PBEsol gives MnPtNi2N (P4/mmm) (spins 120° spiral) a density of states within about 0.4 eV of the Fermi level of 0.946 states/eV per atom, a largest spin moment on one atom of 3.024 μB and an energy relative to the parallel start of -52.78 meV per Mn atom.